First-principles data

CuGeAsSe (R3m), (11-20) surface, 5.9 Å film; r2SCAN; avg. NN distance r_NN: 2.374 Å; film thickness (nucleus to nucleus): 4.443 Å; shortest interatomic distance: 2.340 Å
tetragonal LaMn₂GeSi (I4mm), (100) facet, 8.0-Å-thick slab; PBEsol; avg. NN distance r_NN: 2.471 Å; film thickness (nucleus to nucleus): 6.240 Å; shortest interatomic distance: 2.279 Å
monoclinic AgGaOS (P2₁/c), (001) facet, 8.7-Å-thick slab; PBEsol; avg. NN distance r_NN: 2.047 Å; film thickness (nucleus to nucleus): 8.201 Å; shortest interatomic distance: 1.744 Å
monoclinic BaSbSe₂F (P2₁/c), two-dimensional (2D) nanosheet, layer count 1; r2SCAN+D3(BJ); avg. NN distance r_NN: 2.594 Å; separation of the outermost nuclei along the surface normal: 10.81 Å; unit cell dimension a: 6.208 Å; b lattice parameter: 6.265 Å
tetragonal SrPdAl₃ (I4mm), (100) facet, 8.7-Å-thick slab; r2SCAN; avg. NN distance r_NN: 2.665 Å; film thickness (nucleus to nucleus): 6.678 Å; shortest interatomic distance: 2.462 Å
Na4InBr5 (I4/m), (100) surface, 9.6 Å film; HSE06; avg. NN distance r_NN: 2.895 Å; film thickness (nucleus to nucleus): 8.296 Å; shortest interatomic distance: 2.807 Å
SrAuBi (P63mc), (11-20) surface, 7.2 Å film; PBEsol; avg. NN distance r_NN: 2.984 Å; film thickness (nucleus to nucleus): 5.335 Å; shortest interatomic distance: 2.867 Å
trigonal AgInTe₂ (P3m1), (112̄0) facet, 9.1-Å-thick slab; PBEsol; avg. NN distance r_NN: 2.730 Å; film thickness (nucleus to nucleus): 7.956 Å; shortest interatomic distance: 2.662 Å